DFT results

Within HSE, interstitial H near the interface of Al2O3 on Si(001) (7.9 Å into the Si from interface 2, the lower (001) face of Si against Al2O3, bonded to 2 Si at charge +1, bonded to 1 Si at charge -1) (remark: one site in one model; this method missed its lab check) is found to have a Fermi energy relative to the Si VBM at which charge states +1 and -1 are equally stable of 0.77 eV, a trap level depth E_c − E_t for the +1/-1 transition, relative to E_c of silicon of 0.36 eV, a +1/-1 trap level above the valence band edge of amorphous Al2O3 of 4.17 eV and a trap level (+1/-1) below E_C of a-Al2O3 of 1.27 eV.

Within HSE, oxygen vacancy near the interface of silicon (001) with HfSiO4 (0.4 Å inside amorphous HfSiO4 from interface 1 between HfSiO4 and the upper (001) surface of Si, site with 1 Hf + 1 Si coordination) (remark: one site in one model; one charge is only metastable; a lower structure may be missing; this method missed its lab check) is found to have a Fermi energy relative to the Si VBM at which charge states +2 and +1 are equally stable of -0.03 eV, a trap level depth E_c − E_t for the +2/+1 transition, relative to E_c of silicon of 1.16 eV, a +2/+1 trap level above the valence band edge of amorphous HfSiO4 of 2.73 eV, a trap level (+2/+1) below E_C of a-HfSiO4 of 3.17 eV, a Fermi energy relative to the Si VBM at which charge states +2 and 0 are equally stable of -0.04 eV and a trap level depth E_c − E_t for the +2/0 transition, relative to E_c of silicon of 1.16 eV.

Within TASK, a silicon vacancy close to the Si(001)/Si3N4 interface (3.8 angstroms inside the silicon from interface 1) (remark: one site in one model; one charge is only metastable; includes a wider rearrangement of the stack; the same calculation in HSE06 missed its lab check) is found to have a Fermi energy relative to the Si VBM at which charge states +2 and +1 are equally stable of -0.19 eV.

interstitial H near the interface of Si2N2O on Si(001) (4.5 Å into the amorphous Si2N2O from interface 2, bonded to 1 N at charge +1, bonded to 2 Si at charge -1) was studied in r²SCAN (remark: one site in one model; one charge is only metastable; its depth differs with its charge; the same calculation in HSE06 missed its lab check), where its Fermi energy relative to the Si VBM at which charge states +1 and 0 are equally stable equals 3.58 eV and its Fermi energy relative to the Si VBM at which charge states +1 and -1 are equally stable equals 1.61 eV.

a Si vacancy near the interface of SiO2 on Si(001) under 1.5% biaxial tension (2.1 Å into the Si from interface 1, at a site bonded to 4 Si) was studied in HSE (remark: one site in one model; a metastable level; the defect moves or rebonds away from this site; includes a wider rearrangement of the stack; this method missed its lab check), where its Fermi energy relative to the Si VBM at which charge states +2 and +1 are equally stable equals 0.20 eV, its trap level depth E_c − E_t for the +2/+1 transition, relative to E_c of silicon equals 0.67 eV, its +2/+1 trap level above the valence band edge of amorphous SiO2 equals 3.71 eV, its trap level (+2/+1) below E_C of a-SiO2 equals 3.76 eV, its Fermi energy relative to the Si VBM at which charge states +1 and 0 are equally stable equals 0.06 eV and its trap level depth E_c − E_t for the +1/0 transition, relative to E_c of silicon equals 0.81 eV.

Within TASK, oxygen vacancy near the interface of silicon (001) with HfO2 (defect 2.7 Å deep in amorphous HfO2 from its interface (no. 1) with the top surface of (001)-oriented Si, at a site bound to 3 Hf) (remark: one site in one model; one charge is only metastable; the same calculation in HSE06 missed its lab check) is found to have a Fermi energy relative to the Si VBM at which charge states +1 and 0 are equally stable of 1.28 eV.

a Si vacancy near the interface of Si4O5N2 on Si(001) (5.0 Å into the Si from interface 2, at a site bonded to 4 Si) was studied in TASK (remark: one site in one model; the defect moves or rebonds away from this site; a nearby site is lower; a lower state of another sort isn't counted; the same calculation in HSE06 missed its lab check), where its Fermi energy relative to the Si VBM at which charge states 0 and -1 are equally stable equals 0.47 eV.

V_O near an interface of Hf0.5Zr0.5O2/SiO2/Si(001) (4.7 Å into the amorphous Hf0.5Zr0.5O2 from interface 3, the second interface of SiO2 with Hf0.5Zr0.5O2, at a site bonded to 2 Hf + 1 Zr) was studied in r²SCAN (remark: one site in one model; one charge is only metastable; the glass itself may hold the carrier; includes a wider rearrangement of the stack; not converged with the cell's size; a lower structure may be missing; the same calculation in HSE06 missed its lab check), where its Fermi energy relative to the Si VBM at which charge states +2 and +1 are equally stable equals 1.16 eV.